Calculated properties

When the reaction O-Ga(NMe2)2* + H2O → O-Ga(NMe2)(OH)* + HNMe2 (co-reactant's ligand exchange; following O-H* + Ga(NMe2)3 → O-Ga(NMe2)2* + HNMe2; the grafted Ga is bonded to one O and one OH of the surface) on α-cristobalite SiO2(101) at a hydroxyl coverage of 4.9 nm⁻² (one OH per silanol Si) (lateral cell size 1.63 nm²) is calculated with HSE06-D3(BJ)//r2SCAN+rVV10 with a ωB97M-V cluster correction (remark: not checked against measurements), the pre-reaction adsorption energy (negative = energetically favorable) is -0.86 eV, the reaction energy from separated reactants to separated products is -0.21 eV, the energy change on going from infinitely separated reactants to surface-bound products, before any desorb is -1.46 eV and the gaseous product desorption energy is 1.24 eV.

When the reaction PH3(g) + Cl* → PH2* + HCl(g) (exchange with a surface group; the two bonds swap partners) at a surface Si atom on Cl-covered Si(111) (1.15 nm² cell) is calculated with rev-vdW-DF2//r2SCAN+rVV10 (remark: not checked against measurements), the pre-reaction adsorption energy (negative = energetically favorable) is -0.15 eV and the reaction energy from separated reactants to separated products is 0.43 eV.

When the reaction Si(SiH3)4(g) → Si(SiH3)3* + SiH3* (dissociative adsorption; the two halves go to facing atoms of two dimer rows) at whichever two nearby dimer atoms give the lowest path (bare Ge and bare Ge) on unpassivated, adsorbate-free Ge(001) surface, 2×1 (lateral cell area of 2.56 nm²) is calculated with r2SCAN+rVV10 (remark: not checked against measurements), the ΔE_ads before reaction (negative if bound) is -0.95 eV, the reaction energy ΔE, separated reactants → product is -2.04 eV and the best-site reaction energy, separated reactants to product (best of the sites found) is -2.40 eV.

When the reaction N-Zr(C5H5)(NMe2)2* + N2H4 → N-Zr(C5H5)(NMe2)(NHNH2)* + HNMe2 (co-reactant's ligand exchange; following N-H* + ZrCp(NMe2)3 → N-Zr(C5H5)(NMe2)2* + HNMe2; the grafted Zr is bonded to one NH of the surface) on β-Si3N4(0001) slab with 6.0 NH2 and 6.0 NH surface sites per nm² (lateral cell size 1.50 nm²) is calculated with HSE06-D3(BJ)//r2SCAN+rVV10 with a ωB97M-V cluster correction (remark: not checked against measurements), the pre-reaction adsorption energy (negative = energetically favorable) is -0.49 eV, the reaction energy from separated reactants to separated products is 0.05 eV, the energy change on going from infinitely separated reactants to surface-bound products, before any desorb is -0.11 eV and the gaseous product desorption energy is 0.16 eV.